O vacancy with added H near the interface of amorphous HfO2 on monolayer MoS2, 1.1 Å into the amorphous HfO2 from interface 1
functional: HSE06+D3(BJ)
remark: one site in one model; the defect moves or rebonds away from this site; includes a wider rearrangement of the stack; the passivant doesn't stay bonded at the defect; a broken-symmetry spin state; not checked against measurements
binding energy (positive if bound) relative to a free H atom (charge 0 before and after): 3.17 eV

C replacing O, plus added H, near the interface of an amorphous Al2O3 layer on amorphous InGaZnO4, 1.2 Å into the amorphous InGaZnO4 from interface 1
functional: HISS
remark: one site in one model; includes a wider rearrangement of the stack; its depth differs with its charge; not checked against measurements
binding energy (positive if bound) relative to a free H atom (charge 0 before and after): 1.80 eV

V_N with H added near the fully strained Al0.25Ga0.75N/GaN(0001) interface, 1.0 Å into the Al0.25Ga0.75N from interface 1, the Ga face, (0001), of GaN against Al0.25Ga0.75N
functional: HISS
remark: one site in one model; the passivant doesn't stay bonded at the defect; its depth differs with its charge; not checked against measurements
binding energy (positive if bound) relative to a free H atom (charge +3 before and after): 1.75 eV
binding energy (positive if bound) relative to a free H atom (Fermi level at the VBM of GaN): 2.80 eV

C on O's site with added H near the interface of amorphous HfO2 on amorphous InGa3Zn2O8, 6.8 Å into the amorphous InGa3Zn2O8 from interface 2
functional: HSE06
remark: one site in one model; includes a wider rearrangement of the stack; an unsure charge correction; its depth differs with its charge; not checked against measurements
binding energy (positive if bound) relative to a free H atom (charge +4 before and after): 2.19 eV